Ta2RuFe3 (P6_3/mmc)
functional: r²SCAN
lattice constant a: 4.869 Å
cell length c: 8.164 Å
density ρ: 12.49 g/cm³
nearest-neighbor distance averaged over all atoms: 2.552 Å
shortest interatomic contact: 2.370 Å

Ti2Pt3Ni3 (Pmmm), hafnium dopant on a titanium site, site fraction 1/8
functional: r²SCAN
lattice constant a: 3.732 Å
lattice parameter b: 3.808 Å
cell length c: 7.569 Å
average distance from the dopant site to its 12 nearest neighbors: 2.712 Å
ΔV/V (per-atom volumes): 1.096 %